AlCl4 adsorbate on γ-phase TiAl(110) with Al termination / rev-vdW-DF2 / d_min(Al–Ti), adsorbate Al to surface Ti: 2.79 angstrom / shortest Al(adsorbate)–Al(surface) bond length: 2.90 angstrom / d_min(Cl–Al), adsorbate Cl to surface Al: 2.35 angstrom / largest Al-Cl bond length inside the adsorbate: 2.44 angstrom
AlCpI2 adsorbed on Al-terminated Al3Ti(110) / rev-vdW-DF2 (remark: some starts fell apart, so it may be short-lived) / d_min(Al–Ti), adsorbate Al to surface Ti: 2.64 angstrom / shortest Al(adsorbate)–Al(surface) bond length: 2.86 angstrom / d_min(I–Al), adsorbate I to surface Al: 2.79 angstrom / Al–C bond distance in the adsorbate: 2.14 angstrom / max. C-C bond length (adsorbate): 1.44 angstrom / largest Al-I bond length inside the adsorbate: 2.97 angstrom
AlHMe2 adsorbed on bare C54-TiSi2(001), coverage 0.64 per nm², intact / r²SCAN+rVV10 (remark: the thin slab distorts; the surface is metastable, as it has a lower form; at best metastable, as a reacted form is lower in r2SCAN+rVV10) / d_min(Al_ads-Ti_surf): 2.95 angstrom / d_min(Al_ads-Si_surf): 2.51 angstrom / d_min(C_ads-Ti_surf): 2.25 angstrom / d_min(H_ads-Ti_surf): 1.80 angstrom / largest-magnitude change in Al-C bond length on adsorption (signed): 0.282 angstrom / largest-magnitude change in Al-H bond length on adsorption (signed): 0.268 angstrom
AlCl3/TiN(111) (Ti-terminated, clean), 1.08 intact molecules per nm² / rev-vdW-DF2 (remark: at best metastable, as a reacted form is lower in r2SCAN+rVV10) / d_min(Al_ads-Ti_surf): 2.72 angstrom